DFT results

[AM05] B8 aluminum arsenide, Na-on-Al substitution, with 6.25% sodium: DOS within ~0.4 eV of EF = 0.335 states/eV per atom
[LDA] K2TaBr4I2 in I4/mmm, no. 139: DOS within ~0.4 eV of EF = 0.611 states/eV per atom
[rev-vdW-DF2] MgCu6Si2 in P4/mmm, no. 123: DOS within ~0.4 eV of EF = 0.280 states/eV per atom
[HSE12s] Ta4MoSi3C8 in P3m1, no. 156, neutral Si vacancy (site 2 of 3), supercell of 48 atoms: DOS within ~0.4 eV of EF = 0.296 states/eV per atom
[TM] Ta3NbW2Ru2 in Pmm2, no. 25: DOS within ~0.4 eV of EF = 0.544 states/eV per atom
[r2SCAN] La2Pd4AuSb3 in C222, Bi substituting for Sb (4-fold site), 1 in 9: DOS within ~0.4 eV of EF = 0.425 states/eV per atom
[LDA] Sc2NbPt9 in P4/mmm, no. 123: DOS within ~0.4 eV of EF = 0.410 states/eV per atom
[optB88-vdW] Rh3Ge2 in P-3m1, no. 164, neutral H interstitial defect, supercell of 30 atoms: DOS within ~0.4 eV of EF = 0.278 states/eV per atom
[AM05] Pd3Pb2Te2 in Pmmn, Pt substituting for Pd (9-fold site), 1 in 12: DOS within ~0.4 eV of EF = 0.330 states/eV per atom
[LDA] CaRu6P4 in P-6m2, neutral P vacancy (6-fold site), 33-atom cell: DOS within ~0.4 eV of EF = 0.755 states/eV per atom
[r2SCAN] Zr2TaMoC4 in P1, Nb substituting for Ta, 1 in 4 (remark: doubtful: the cells may differ in a second way, such as a distortion that only some of them made, so their differences needn't come from the stated change): DOS within ~0.4 eV of EF = 0.321 states/eV per atom
[PBEsol] Nb5Cr in Cmmm, no. 65, Zr-on-Nb substitution (site 2 of 3), with 5% zirconium: DOS within ~0.4 eV of EF = 1.252 states/eV per atom